At the HSE06@PBE level, monoclinic GeCSe4 [Cc, No. 9] shows a theoretical band gap of 2.00 eV.

According to LDA, an ultrathin sheet of AgInI2 (uniaxial strain ε_xx = +1.6%, x ∥ shortest lattice vector) has an energy relative to the unstrained cell of 0.601 meV/atom and a uniaxial stress, positive in tension of 0.264 N/m.